When the mean spectrum of 8 random O atoms in low-density amorphous InGaZnO$_{4}$ (5.53 g/cm³) (defect-free, quenched sample 2, 1 eV broadening, energy scale calibrated to ZnO's measured peak) is calculated with LAK with a full core hole on r2SCAN geometries (remark: not checked against measurements; a learned potential made the glass), the O K-edge absorption cross section at the 1st of 2 peaks is 0.90 Mb and the σ$_{peak}$ (O K-edge, 2nd of 2 peaks) is 0.39 Mb.

When an O atom (neighbours Zn at 1.98 Å (which has 4 O), In at 2.04 Å (4 O), In at 2.16 Å (5 O), Zn at 2.17 Å (5 O)) in amorphous indium gallium zinc oxide with an atomic ratio of In:Ga:Zn = 2:1:2 (defect-free, quenched sample 1, rearranged to a lower form, 1 eV broadening, energy scale calibrated to ZnO's measured peak) is calculated with r2SCAN with half a core hole (remark: not checked against measurements; a learned potential made the glass), the O K-edge absorption cross section at the 1st of 2 peaks is 0.87 Mb and the σ$_{peak}$ (O K-edge, 2nd of 2 peaks) is 1.13 Mb.

When an O atom (neighbours Ga at 1.92 Å (which has 5 O), In at 2.15 Å (6 O), In at 2.22 Å (6 O), In at 2.28 Å (6 O)) in amorphous indium gallium oxide with an atomic In:Ga ratio of 1:1 (defect-free, quenched sample 1, 1 eV broadening, energy scale calibrated to ZnO's measured peak) is calculated with r2SCAN with half a core hole (remark: not checked against measurements; a learned potential made the glass), the O K-edge absorption cross section at the 1st of 3 peaks is 0.84 Mb, the σ$_{peak}$ (O K-edge, 2nd of 3 peaks) is 0.82 Mb and the peak absorption cross section σ$_{peak}$ at the oxygen K edge (3rd peak out of 3) is 1.14 Mb.

We ran r2SCAN with half a core hole on an O atom (neighbours Ga at 1.88 Å (which has 5 O), Ga at 1.89 Å (5 O), Ga at 1.91 Å (5 O)) in amorphous Ga$_{2}$O$_{3}$ (a-Ga$_{2}$O$_{3}$) (defect-free, quenched sample 4, 1 eV broadening, energy scale calibrated to ZnO's measured peak) (remark: not checked against measurements; a learned potential made the glass) and found that its O K-edge absorption cross section at the 1st of 3 peaks is 1.01 Mb, its σ$_{peak}$ (O K-edge, 2nd of 3 peaks) is 1.24 Mb and its peak absorption cross section σ$_{peak}$ at the oxygen K edge (3rd peak out of 3) is 0.52 Mb.